Cr4SnSe8 (chromium tin selenide) [F-43m], Sn(Cr)× defect, 26 atoms/cell by PBEsol+DMFT -> max. long-lived d moment (PM state) 3.143 μB, largest instantaneous d-electron local moment 3.381 μB
CuC2N3 [Cmcm], Pd substituting for Cu, 1 in 6 by PBEsol+DMFT -> max. long-lived d moment (PM state) 0.629 μB, largest instantaneous d-electron local moment 0.907 μB
Ru2IrO6 (ruthenium iridium oxide), slab model of the (0001) surface, ~8 Å thick ({111} of the parent cubic lattice), outermost O replaced by Se by PBEsol+DMFT -> max. long-lived d moment (PM state) 1.090 μB, largest instantaneous d-electron local moment 1.833 μB, quasiparticle mass enhancement 1/Z 2.351
intermetallic TiWCrCo5 [Amm2] by PBEsol+DMFT -> max. long-lived d moment (PM state) 1.268 μB, largest instantaneous d-electron local moment 2.296 μB, quasiparticle mass enhancement 1/Z 1.900
intermetallic FeSnPb [Ima2] by PBEsol+DMFT -> max. long-lived d moment (PM state) 2.069 μB, largest instantaneous d-electron local moment 2.466 μB
Ta3NbC5 (tantalum niobium carbide) [Cm] by PBEsol+DMFT -> max. long-lived d moment (PM state) 0.018 μB, largest instantaneous d-electron local moment 1.632 μB, quasiparticle mass enhancement 1/Z 1.008
B2 CoGa, Ca(Ga) defect, 6.25% Ca substitution by PBEsol+DMFT -> max. long-lived d moment (PM state) 0.181 μB, largest instantaneous d-electron local moment 1.378 μB
Ti4SiC2 [Cmcm] by PBEsol+DMFT -> max. long-lived d moment (PM state) 0.105 μB, largest instantaneous d-electron local moment 1.580 μB, quasiparticle mass enhancement 1/Z 1.155
antiperovskite Co3PdN, Ni(Pd) defect, 1 in every 8 substituted by PBEsol+DMFT -> max. long-lived d moment (PM state) 1.073 μB, largest instantaneous d-electron local moment 1.690 μB
S2 Se6 Sn3 Ti1 [P3m1] by PBEsol+DMFT -> max. long-lived d moment (PM state) 0.000 μB, largest instantaneous d-electron local moment 1.442 μB
intermetallic Sc3Rh2In3 [P-62m] by PBEsol+DMFT -> max. long-lived d moment (PM state) 0.043 μB, largest instantaneous d-electron local moment 1.170 μB, quasiparticle mass enhancement 1/Z 1.029
LaIrRhSb2 (lanthanum iridium rhodium antimonide) [P4/nmm] by PBEsol+DMFT -> max. long-lived d moment (PM state) 0.142 μB, largest instantaneous d-electron local moment 1.159 μB, quasiparticle mass enhancement 1/Z 1.083